DFT-HSE06 run on CsGaBr₄ in Pnma finished: theoretical minimum direct energy gap = 4.74 eV, theoretical fundamental gap including spin–orbit effects = 4.67 eV
DFT-HSE06 run on NbO(AsO₄) in P4/n finished: theoretical minimum direct energy gap = 5.06 eV, theoretical fundamental gap including spin–orbit effects = 4.83 eV
DFT-HSE06 run on Zr₃(AsO₄)₄(O₂)₂ in P1̄ finished: theoretical minimum direct energy gap = 3.15 eV
DFT-HSE06 run on SrVF₇ in P2₁/m finished: theoretical minimum direct energy gap = 4.26 eV, theoretical fundamental gap including spin–orbit effects = 4.23 eV
r2SCAN+rVV10 run on Hg₂PuCl₈ in P1̄ finished: theoretical minimum direct energy gap = 1.08 eV, theoretical fundamental gap including spin–orbit effects = 0.92 eV
DFT-HSE06 run on RbCaCrO₄ in P2₁/m finished: theoretical minimum direct energy gap = 2.27 eV
DFT-HSE06 run on MgAuF₆ in R3̄ finished: theoretical minimum direct energy gap = 2.58 eV, theoretical fundamental gap including spin–orbit effects = 2.45 eV
DFT-HSE06 run on CsCuH₂ in R3̄m finished: theoretical minimum direct energy gap = 1.55 eV, theoretical fundamental gap including spin–orbit effects = 1.25 eV
DFT-HSE06 run on Ba₂MnZrTe₅ in Cmc2₁ finished: theoretical minimum direct energy gap = 0.76 eV
r2SCAN+rVV10 run on NaPmBr₄ in P2/m (remark: 4f levels left out) finished: theoretical minimum direct energy gap = 3.50 eV
DFT-HSE06 run on Ba₂Sm₂Fe₄O₁₁ in Cmmm (remark: 4f levels left out) finished: theoretical minimum direct energy gap = 3.63 eV
DFT-HSE06 run on Cs3KPo2 in P-4m2 finished: theoretical minimum direct energy gap = 2.17 eV, theoretical fundamental gap including spin–orbit effects = 1.54 eV, theoretical direct band gap with SOC = 1.59 eV
DFT-HSE06 run on NpO(SO₄) in C2/c finished: theoretical minimum direct energy gap = 2.92 eV
DFT-HSE06 run on C₅H₉N₉ in P2₁/m finished: theoretical minimum direct energy gap = 4.56 eV, theoretical fundamental gap including spin–orbit effects = 4.37 eV
DFT-HSE06 run on C₆H₁₂CaN₄O₉S₂ in P1̄ finished: theoretical minimum direct energy gap = 5.94 eV, theoretical fundamental gap including spin–orbit effects = 5.94 eV
DFT-HSE06 run on Li2CrVO4 in P2/m finished: theoretical minimum direct energy gap = 3.05 eV